Simulation summary

compound  space group  system  functional  remark  result
(10-10) Mg3Y2Cu surface  P6_3/mmc  film 5.1 angstroms in thickness  DFT-HSE06  doubtful  D(E) averaged from about 0.2 eV below to about 0.2 eV above E_F 0.748 states/eV per atom
(110) HfZrMoZn surface  P4mm  film 11.9 angstroms in thickness  r2SCAN+SOC  -  D(E) averaged from about 0.2 eV below to about 0.2 eV above E_F 0.961 states/eV per atom
Pt3Ag2  I4/mmm  (110) surface, 7.8 Å film  DFT-r2SCAN  -  D(E) averaged from about 0.2 eV below to about 0.2 eV above E_F 0.789 states/eV per atom
(110) TaPd surface  P4/nmm  film 7.0 angstroms in thickness  DFT-HSE06  -  D(E) averaged from about 0.2 eV below to about 0.2 eV above E_F 0.520 states/eV per atom
Ni4GeSi3  Pmn21  (100) surface, 8.3 Å film  DFT (LDA)  -  D(E) averaged from about 0.2 eV below to about 0.2 eV above E_F 0.434 states/eV per atom
HfZr3Nb  -  (010) film, ≈14-Å-thick layer with the outermost Zr substituted by Ta, indices in the ordered crystal's lattice basis  MS-B86bl  -  D(E) averaged from about 0.2 eV below to about 0.2 eV above E_F 1.257 states/eV per atom
(010) Y6AsSe5 surface  C2/m  film 18.1 angstroms in thickness  WC  -  D(E) averaged from about 0.2 eV below to about 0.2 eV above E_F 0.445 states/eV per atom
Co2PdNi4  R3m  (11-20) surface, 6.3 Å film  DFT-r2SCAN  -  D(E) averaged from about 0.2 eV below to about 0.2 eV above E_F 0.998 states/eV per atom; spin polarization near the Fermi level -70.84 %; max. atomic spin moment m_s 2.067 μB
(010) IrCuB surface  Fdd2  film 9.9 angstroms in thickness  r2SCAN+SOC  -  D(E) averaged from about 0.2 eV below to about 0.2 eV above E_F 0.287 states/eV per atom
(010) MnRhP surface  Pnma  film 5.4 angstroms in thickness  DFT-r2SCAN  -  D(E) averaged from about 0.2 eV below to about 0.2 eV above E_F 0.559 states/eV per atom; spin polarization near the Fermi level 19.75 %; max. atomic spin moment m_s 4.064 μB
U2BiN2  I4/mmm  -  DFT (LDA)  -  D(E) averaged from about 0.2 eV below to about 0.2 eV above E_F 1.805 states/eV per atom; spin polarization near the Fermi level 96.27 %; max. atomic spin moment m_s 1.171 μB
MgPt2In  -  (100) film, t_film ≈ 8 Å, surface ∥ parent {110}_tet, Cd replacing the outermost In  DFT-r2SCAN  -  D(E) averaged from about 0.2 eV below to about 0.2 eV above E_F 0.381 states/eV per atom
(001) TaNb11 surface  Immm  film 14.8 angstroms in thickness  vdW-DF2  -  D(E) averaged from about 0.2 eV below to about 0.2 eV above E_F 1.195 states/eV per atom
(100) BaZn2Sb2 surface  P4/nmm  film 12.6 angstroms in thickness  BEEF-vdW  doubtful  D(E) averaged from about 0.2 eV below to about 0.2 eV above E_F 0.384 states/eV per atom
TiIr  -  (010) film, t_film ≈ 8 Å, surface ∥ parent {110}_tet, Ni replacing the outermost Ir  DFT-r2SCAN  -  D(E) averaged from about 0.2 eV below to about 0.2 eV above E_F 1.397 states/eV per atom
Bi2Te3-type indium(III) telluride  R-3m  -  DFT-r2SCAN  -  D(E) averaged from about 0.2 eV below to about 0.2 eV above E_F 0.231 states/eV per atom
(101) V5Cr4Zn surface  P4/mmm  film 8.6 angstroms in thickness  DFT-HSE06  -  D(E) averaged from about 0.2 eV below to about 0.2 eV above E_F 0.570 states/eV per atom
(101) Sc5IrPt4 surface  P4/mmm  film 12.8 angstroms in thickness  DFT-r2SCAN  doubtful  D(E) averaged from about 0.2 eV below to about 0.2 eV above E_F 0.483 states/eV per atom
(110) Pd4AuSn surface  C2/m  film 3.6 angstroms in thickness  DFT-PBEsol  -  D(E) averaged from about 0.2 eV below to about 0.2 eV above E_F 0.947 states/eV per atom
Y4RuPt3  P4/mmm  -  DFT-HSE06  -  D(E) averaged from about 0.2 eV below to about 0.2 eV above E_F 0.377 states/eV per atom
(100) CaRhBi surface  Pnma  film 14.6 angstroms in thickness  DFT-r2SCAN  -  D(E) averaged from about 0.2 eV below to about 0.2 eV above E_F 0.514 states/eV per atom
(100) Fe5Co3 surface  I4/mmm  film 7.9 angstroms in thickness  DFT-HSE06  -  D(E) averaged from about 0.2 eV below to about 0.2 eV above E_F 0.251 states/eV per atom; spin polarization near the Fermi level 0.64 %; max. atomic spin moment m_s 3.298 μB
Zr2Al3  -  (110) film, roughly 9 Å in thickness, a {210} face of the cubic parent, outermost aluminum substituted with gallium  DFT-HSE06  -  D(E) averaged from about 0.2 eV below to about 0.2 eV above E_F 0.520 states/eV per atom
YAlSi  I41md  (110) surface, 7.2 Å film  DFT-PBEsol  -  D(E) averaged from about 0.2 eV below to about 0.2 eV above E_F 0.453 states/eV per atom